Computed values

Compound  Case  Method  Remark  Result
uncovered W(100) substrate  one impact of a neutral 15 eV He atom, incident along the normal, on a line that passes 1.86 Å from W at the top and 1.99 Å from W at the top, slab at 0 K, at the moment of the greatest force on the projectile  r2SCAN molecular dynamics  one trajectory, not a mean  force on the projectile 45.6 eV/Å; distance from the projectile to the nearest W atom 1.15 Å; depth of the projectile (below the host's highest atom, negative above it) 1.22 Å; kinetic energy of the projectile 0.26 eV
F-terminated Si(100)-(2×1) (one F per dimer atom)  one impact of a neutral 25 eV Ar atom, incident along the normal, on a line that passes 1.31 Å from Si 2.5 Å below the top and 0.63 Å from Si 3.9 Å below the top, slab at 0 K, at the moment of the greatest force on the projectile  r2SCAN molecular dynamics  one trajectory, not a mean  force on the projectile 16.1 eV/Å; distance from the projectile to the nearest Si atom 1.79 Å; depth of the projectile (below the host's highest atom, negative above it) 1.44 Å; kinetic energy of the projectile 12.63 eV
uncovered (-111) face of HfO<sub>2</sub> in the monoclinic phase  one impact of a neutral 25 eV Ar atom, incident along the normal, aimed at a point 0.1 Å from the middle of the widest gap between the top atoms, on a line that passes 0.30 Å from O 2.0 Å below the top and 1.78 Å from Hf 1.5 Å below the top, slab at 0 K, at the moment of the greatest force on the projectile  r2SCAN molecular dynamics  one trajectory, not a mean  force on the projectile 25.3 eV/Å; distance from the projectile to the nearest O atom 1.69 Å; depth of the projectile (below the host's highest atom, negative above it) 0.64 Å; kinetic energy of the projectile 6.98 eV
graphite(0001)  one impact of a neutral 5 eV Ar atom, incident at 60° from the normal, on a line that passes 1.74 Å from C at the top and 1.03 Å from C at the top, slab at 0 K, at the moment of the greatest force on the projectile  r2SCAN molecular dynamics  one trajectory, not a mean  force on the projectile 3.3 eV/Å; distance from the projectile to the nearest C atom 2.45 Å; depth of the projectile (below the host's highest atom, negative above it) -2.30 Å
uncovered Ru(0001) substrate  one impact of a neutral 5 eV F atom, impact along the surface normal, target point offset 0.1 Å from the highest Ru, initial lateral distances 0.10 Å to top Ru and 1.48 Å to subsurface Ru (2.0 Å deep), substrate temperature 0 K, at the time of maximum force on the incident particle  r2SCAN molecular dynamics  one trajectory, not a mean  force on the projectile 45.0 eV/Å; distance from the projectile to the nearest Ru atom 1.39 Å; depth of the projectile (below the host's highest atom, negative above it) -1.37 Å
uncovered Cu(111) substrate  one impact of a neutral 50 eV Ar atom, incident along the normal, on a line that passes 0.71 Å from Cu at the top and 1.90 Å from Cu at the top, slab at 0 K, at the moment of the greatest force on the projectile  r2SCAN molecular dynamics  one trajectory, not a mean  force on the projectile 94.6 eV/Å; distance from the projectile to the nearest Cu atom 1.31 Å; depth of the projectile (below the host's highest atom, negative above it) -0.97 Å; kinetic energy of the projectile 21.50 eV
uncovered Pt(111) substrate  one impact of a neutral 6.8 eV Xe atom, incident axis tilted 45° from the surface normal, two top-layer Pt atoms 1.72 and 1.99 Å off axis, slab T = 0 K, at the time step of largest force on the projectile  r2SCAN molecular dynamics  one trajectory, not a mean  force on the projectile 8.9 eV/Å; distance from the projectile to the nearest Pt atom 2.23 Å; depth of the projectile (below the host's highest atom, negative above it) -2.05 Å; kinetic energy of the projectile 4.31 eV
bare Mo(110)  one impact of a neutral 25 eV Cl atom, incident along the normal, on a line that passes 0.87 Å from Mo at the top and 0.84 Å from Mo 2.1 Å below the top, slab at 0 K, at the moment of the greatest force on the projectile  r2SCAN molecular dynamics  one trajectory, not a mean  force on the projectile 60.8 eV/Å; distance from the projectile to the nearest Mo atom 1.52 Å; depth of the projectile (below the host's highest atom, negative above it) -1.10 Å; kinetic energy of the projectile 10.80 eV
rearranged form of amorphous SiO2 with F  one impact of a neutral 25 eV H atom, incident along the normal, aimed at a point 0.1 Å from the highest Si atom, on a line that passes 0.89 Å from F 0.8 Å above the top and 0.10 Å from Si 0.4 Å below the top, slab at 0 K, at the moment of the greatest force on the projectile  r2SCAN molecular dynamics  one trajectory, not a mean; a learned potential made the glass  force on the projectile 71.2 eV/Å; distance from the projectile to the nearest Si atom 0.78 Å; depth of the projectile (below the host's highest atom, negative above it) -0.27 Å; kinetic energy of the projectile 5.56 eV